First-principles data

optB88-vdW run on VPd2NiGe2 (P-4m2) finished: total magnetic moment per atom = 0.4 μ_B/atom
PBEsol run on Bi1 Ir1 Ti6 (#200), Co-for-Ir substitution (CoIr), on 1 of 4 sublattice sites finished: substitution energy E_sub = 1.9 eV
GAM run on Ga3 Ta5(101) surface (#140), 11.3 Å slab finished: D(E) averaged from about 0.2 eV below to about 0.2 eV above EF = 0.836 states/eV per atom
PBEsol+D3(BJ)-ATM+SOC run on InAl2NAs2, (11-20) film, about 8 Å thick (on the ordered crystal's own axes), with Sb for the outermost As finished: calculated Eg (direct) = 0.916 eV
LDA run on Bi1 O6 Ru2 Sc1 (#146) (remark: doubtful: the average over energy may be far from the value at the Fermi level itself, and can even change the other way) finished: D(E) averaged from about 0.4 eV below to about 0.4 eV above EF = 0.667 states/eV per atom
LDA run on Li4 N2 Zn1 (#166) finished: mh* (harmonic average over directions) = 1.187 m_e
HSE06+D3(BJ) run on ordered SnSSe0.75Te0.25 (#6), neutral S monovacancy (VS) (site 4 of 4), 24-atom cell, μi = μi(pure element) (remark: doubtful: it includes the strain energy of another functional's geometry) finished: energy of formation = 2.0 eV
PET-OMAD-S (machine-learned potential) run on YCu4Zn2 (I4/mmm), (100) surface, 9.5 Å film finished: surface formation energy = 1.6 J/m^2
r2SCAN run on In1 Li1 Mg1 O3(010) surface (#44), 4.3 Å slab finished: E_vac − E_VBM = 5.6 eV
HISS+SOC run on Pb2HgF6 (Immm), (110) surface, 10.0 Å film finished: E_vac − E_VBM = 8.2 eV
PBEsol run on Ge1 Ni1 O3(0001) surface (#148), 4.5 Å slab finished: surface formation energy = 0.8 J/m^2
PET-OMAD-S (machine-learned potential) run on ScZrN2 (R-3m) finished: Voigt–Reuss–Hill shear modulus = 162.3 GPa, VRH-averaged elastic modulus E = 391.8 GPa, elastic stiffness constant C11 = 435.1 GPa, elastic stiffness constant C12 = 108.5 GPa, elastic stiffness constant C13 = 128.7 GPa, elastic stiffness constant C33 = 404.6 GPa